When MoHCp adsorbed on Si-terminated Mo5Si3(110) is calculated with rev-vdW-DF2, the sum of net atomic Bader charges over the adsorbate is 0.08 e, the adsorption-induced work function shift Δφ for a surface area of 1.01 nm² per adsorbate is -0.70 eV and the highest harmonic vibrational frequency of the adsorbate is 3159 cm^-1.

We ran r2SCAN+rVV10 on the reaction Si-N + HBr → Si-Br + H-N of one molecule with one Si-N bond in amorphous SiBCN with 8% H (modelled as Si28B24N54C8H10) (at one 1.76 Å bond picked for a low transition state, with the attacked Si bonded to 4 N, and the leaving N to 1 H and 2 Si at angles of 123° and 123° to the bond, in the product) (remark: the glass is a bond-switching model; the molecule splits at another bond first; the attacked bond doesn't fully break) and found that its r(Si_attacked–N_leaving) is 2.15 Å, its distance between the attacked Si and the Br of the molecule is 2.40 Å, its r(Br_mol···H_transferred) is 2.78 Å and its N(leaving)–H(transferred) distance is 1.03 Å.

We ran LAK ΔSCF on r2SCAN geometries on the O atom (of those within 4 Å) whose 1s level changes most at interstitial H (charge -1) in a-InZnO (In:Zn = 1:1) (remark: not checked against measurements; a learned potential made the glass; without the cell's charged background, about 0.2 eV higher per unit of positive charge; some sites may ionize in a larger cell; some sites aren't minima in HSE06; some sites include a lasting rearrangement of the glass; most sites probably have a lower form) and found that its O 1s core-level binding energy shift relative to the O average in the defect-free film, averaged over the 7 sites bonded to 1 In and 3 Zn is -0.07 eV.

When copper substituting for titanium in rutile TiO₂ (space group P4₂/mnm, tetragonal) (net spin 1 μB at charge -2 and 0 μB at charge -3) is calculated with DFT-r2SCAN (remark: depends on the cell's size; this method missed its lab check), the (2−/3−) defect level above the top of the valence band is 1.74 eV and the (2−/3−) defect level below the bottom of the conduction band is 0.48 eV.

When polar orthorhombic (Pca21) HfO2 with Al on 3.12% of the cation sites and H on 1.56% of the anion sites (stress-free, one quasi-random Hf31AlO63H cell) is calculated with r2SCAN+rVV10 (remark: not checked against measurements), the B_VRH is 221 GPa and the modulus of rigidity (Hill average) is 117 GPa.

When the removal of one surface atom as Rh(g) on initially bare Rh(100), after adsorbing 0.9 N per nm² (1.15 nm² cell) is calculated with rev-vdW-DF2//r2SCAN+rVV10 (remark: not checked against measurements; an upper bound), the E_rem, lowest value among the sites found, any ligands sourced from the surface is 6.68 eV.

When an In atom (bonded to 6 O at 2.03 to 2.39 Å; 0.9 Å from the defect's centre; 2.3 Å into the amorphous InGa3Zn2O8 from the interface) at a Ga vacancy with added H (charge +1; spin moment 1 μB; 1.4 Å into the amorphous InGa3Zn2O8 from the interface) in a stack of amorphous HfO₂/amorphous InGa₃Zn₂O₈ heterostructure is calculated with r2SCAN ΔSCF on HSE06 geometries (remark: atoms' shifts narrowly missed their lab check; one small model of the interface; the mean of any spin-split line; includes a wider rearrangement of the stack; atoms move off their sites; the passivant doesn't stay bonded at the defect), the ΔEB(In 3d) relative to the same atom in the defect-free system is 0.07 eV.

We ran r2SCAN+rVV10 on a C atom (in C2H6Al; bonded to 3 H and Al; C-Al 1.96 Å) of the adsorbed product of the step O-H* + AlMe3 → O-AlMe2* + CH4 on hydroxylated (1̄11) facet of m-HfO₂ bearing 2.3 terminal and 2.3 bridging OH groups plus 2.3 adsorbed H₂O per nm² (coverage 0.76 per nm²) (remark: the product may have lower forms) and found that its d_min(C–H) is 1.09 Å, its largest bond length d(C–H) is 1.10 Å and its perpendicular height above the outermost heavy atom of the adsorbate-free substrate is 2.4 Å.

We ran DFT-r2SCAN on an O atom (bonded to 1 In, 2 Ga and 1 Zn; 2.75 Å from the defect) at an O vacancy holding two H (charge +2; as one H on metal and a hydroxyl; the missing O was bonded to 3 Ga and 1 Zn; nearest metals Ga at 1.8 Å, Ga at 2.0 Å, Ga at 2.4 Å, Zn at 2.7 Å and Ga at 3.5 Å) in amorphous In-Ga-Zn oxide (In:Ga:Zn = 1:4:1) (remark: not checked against measurements; a learned potential made the glass; without the cell's charged background, about 0.2 eV higher per unit of positive charge; with the core hole its sign may differ) and found that its O 1s binding energy shift in the initial-state approximation, relative to the O mean in the pristine film is 0.32 eV and its ΔEB(O 1s, initial state) with respect to the same site in the defect-free cell is 0.20 eV.

When the band of the rock of CH3 bonded to N (mixed with the antisymmetric deformation of CH3 bonded to N; the highest in wavenumber of 3 such; one mode per cell) at the reacting site after the step N-Hf(NH2)(NMe2)2* + NH3 → N-Hf(NH2)2(NMe2)* + HNMe2 (earlier: Hf(NMe2)4 binds at N-H and loses NMe2 as HNMe2, then NH3 replaces the grafted group's NMe2 with NH2, releasing HNMe2) on β-Si₃N₄(0001) surface terminated with 6.0 NH₂ and 6.0 NH per nm² (1.5 nm² cell) is calculated with r2SCAN+rVV10 (remark: the product may have lower forms), the band composition (share of the assigned motion) is 70 %.

When an O atom (bonded to 2 In, 1 Ga and 1 Zn; to 1 In, 1 Ga and 1 Zn without the defect; 2.15 Å from the defect) at interstitial H (charge -1; as a hydroxyl; nearest metals Zn at 2.6 Å, Zn at 2.6 Å, In at 2.6 Å, In at 2.6 Å and Ga at 2.7 Å) in amorphous In-Ga-Zn oxide (In:Ga:Zn = 5:1:3) is calculated with HSE06 on r2SCAN geometries (remark: such values missed their lab check; a learned potential made the glass; metals trap two of the electrons, and in HSE06 such forms are almost never as stable as charge +1; includes a lasting rearrangement of the glass; the sign means little, as η is near 1), the ¹⁷O quadrupole coupling constant (C_Q) is -3.01 MHz.

When Al–O bond cleavage in AlF₂(H₂O)-OAl(OH)₂(H₂O) (a cluster model of Al₂O₃) by OH⁻ in aqueous solution (3 further explicit waters, etchant at 1 mol/L, hydrolysis) is calculated with ωB97M-V/C-PCM//B3LYP-D4 (remark: this method missed its lab check; the change with temperature is unreliable; the metal has fewer neighbors than in many solids, so may react far more easily than its film; the metal may hold too few waters; ωB97M-V's barriers on metals are below measured ones; forms with a further bridge, which can be much lower, were left out), the log10 of the per-bond transition state theory rate in s⁻¹ at 80 °C in 1 M etchant is 10.6.

We ran DLPNO-CCSD(T)/CBS//B3LYP-D4 plus ωB97M-V/SMD solvation on the cleavage of the Si–H bond in the SiH(GeH₃)(OH)–H cluster model of SiGe by OH⁻ in aqueous solution (3 further explicit waters, etchant at 1 mol/L, associative path) (remark: this method missed its lab check) and found that its activation free energy at 25 °C (largest rise from the reactants or any earlier minimum) is 68.3 kJ mol⁻¹ and its log10 of the per-bond transition state theory rate in s⁻¹ at 25 °C in 1 M etchant is 0.8.

We ran binary-encounter-Bethe (BEB) theory on G0W0 levels//ωB97X-D3(BJ) on gaseous Ba(OH) (name: hydroxobarium) (remark: not checked against measurements; too low, as an outer core shell is left out) and found that its electron-impact ionization rate constant (Maxwellian EEDF, Te = 2 eV) is 8e-15 m³/s, its electron-impact ionization rate constant (Maxwellian EEDF, Te = 3 eV) is 2.2e-14 m³/s, its electron-impact ionization rate constant (Maxwellian EEDF, Te = 5 eV) is 5.7e-14 m³/s and its electron-impact ionization rate constant (Maxwellian EEDF, Te = 10 eV) is 1.3e-13 m³/s.

We ran binary-encounter-Bethe (BEB) theory on G0W0 levels//ωB97X-D3(BJ) on gaseous TaH5 (name: tantalum pentahydride) (remark: not checked against measurements) and found that its total electron ionization cross section at 100 eV is 7.30 Å², its total electron ionization cross section at 200 eV is 5.53 Å², its total electron ionization cross section at 500 eV is 3.15 Å² and its total electron ionization cross section at 1000 eV is 1.88 Å².

When niobium substituting for titanium in Ti₅Si₃ (space group P6₃/mcm, hexagonal) (the lowest of the inequivalent sites) is calculated with PBEsol on r2SCAN geometries (remark: not checked against measurements), the solution energy of Nb relative to bulk Nb and bulk Ti is 0.24 eV.